Simulation summary

## carbon substituting for oxygen near the interface of amorphous HfO2 on amorphous InGaZnO4, 3.1 Å into the a-InGaZnO4 from interface 1
r2SCAN results
remark: one site in one model; one charge is only metastable; includes a wider rearrangement of the stack; the same calculation in HSE06 missed its lab check
(0/-1) charge transition level above the VBM of amorphous InGaZnO4: 2.77 eV

## missing O atom near the interface of amorphous SiO2 with amorphous InGaZnO4, atomistic model 2, 3.2 Å into the a-InGaZnO4 from interface 1
HISS results
remark: one site in one model; one charge is only metastable; the glass itself may hold the carrier; the defect moves or rebonds away from this site; an unsure charge correction; a lower structure may be missing; the same calculation in HSE06 missed its lab check
(+2/0) charge transition level above the VBM of amorphous InGaZnO4: 3.64 eV